## hcp Ru (P63/mmc, #194)
HSE results
density of states within about 0.4 eV of the Fermi level: 0.647 states/eV per atom